First-principles data

Compound  System  Method  Remark  Electric quadrupole coupling constant C_Q of the O-17 nucleus [MHz]
InGaZnO4 quenched into the amorphous state at 270 K ps⁻¹  O atom (bonded to 1 In, 1 Ga and 2 Zn; 3.61 Å from the defect) at interstitial H (charge +1; as a hydroxyl; nearest metals Ga at 2.5 Å, Ga at 2.6 Å, Ga at 2.7 Å, In at 2.8 Å and Zn at 2.8 Å)  HSE06 on r2SCAN geometries  such values missed their lab check; a learned potential made the glass  2.37